| Crystal | Space group | System | Method | Remark | Result |
|---|---|---|---|---|---|
| SrMgAlSn2 | #119 | Bi_Sn center, 1 out of 10 | r2SCAN+SOC | - | density of states within about 0.4 eV of the Fermi level 0.307 states/eV per atom |
| Ni2InSn2 | #59 | - | DFT-HSE06 | - | computed band gap 0.0 eV |
| YHfNi2Al4 (0 1 0) | #38 | film thickness 4.1 Å | AM05 | - | computed band gap 0.0 eV |
| Rh3Cu4 | I4/mmm | (110) surface, 9.4 Å film | r2SCAN+SOC | - | computed band gap 0.0 eV |
| SrLa2Cu6 | P6/mmm | (10-10) surface, 12.8 Å film | DFT-HSE06 | doubtful: it includes the strain energy of another functional's geometry | surface energy 1.1 J/m² |
| CrPd3 | Fmmm | neutral O interstitial, 32-atom cell, Pd-rich | DFT-PBEsol | - | formation energy -0.1 eV |
| Ca2Mg6Y | #191 | neutral Ca_Mg center, 27-atom simulation cell, with respect to the elemental phases | TPSS | doubtful: it includes the strain energy of another functional's geometry | formation energy 0.5 eV |
| Y3Co2Ni | #123 | - | DFT-HSE06 | doubtful: it includes the strain energy of another functional's geometry | formation energy -0.4 eV per atom |